{"compound": "InGa₂AlAs₄", "space_group": "No. 25", "system": "neutral As-on-In antisite (As_In), 32-atom simulation cell, with respect to the elemental phases", "method": "HSE", "remark": "doubtful: it includes the strain energy of another functional's geometry", "E_f [eV]": 2.10}
{"compound": "Cu", "space_group": "Fm-3m", "system": "V substituting for Cu, 1 in 27", "method": "optPBE-vdW", "electronic DOS in a window of about ±0.4 eV centered on the Fermi energy [states/eV per atom]": 0.420, "spin polarization around the Fermi energy [%]": 18.53, "net μ_spin per cell [μB]": 2.721, "max. atomic spin moment m_s [μB]": 1.972}
{"compound": "Ni₆CuAgSnPb₁₁", "space_group": "No. 6", "method": "r²SCAN", "Cu–neighbour distance averaged over the 2 closest atoms [Å]": 2.582, "Ag–neighbour distance averaged over the 2 closest atoms [Å]": 2.657}
{"compound": "Sc2Pt4AlSi", "space_group": "Amm2", "system": "(010) surface, 8.8 Å film", "method": "GGA-PBEsol", "workfunction [eV]": 4.15}
{"compound": "CaMg₆La", "space_group": "No. 187", "method": "LDA", "electronic DOS in a window of about ±0.4 eV centered on the Fermi energy [states/eV per atom]": 0.708}
{"compound": "In8PAs7", "space_group": "Pmm2", "system": "Se substituting for As (site 5 of 5), 1 in 14", "method": "LDA", "calculated E_LUMO − E_HOMO [eV]": 0.000}
{"compound": "cubic K₂GeF₆ (110) surface", "system": "5.8 Å thick film", "method": "HISS", "E_vac − E_VBM [eV]": 11.09}
{"compound": "Nb2Mo2S7Se", "space_group": "Pm", "system": "neutral S vacancy (site 1 of 7), 24-atom cell, from the pure elements", "method": "rev-vdW-DF2", "remark": "doubtful: it includes the strain energy of another functional's geometry", "E_f [eV]": 3.22}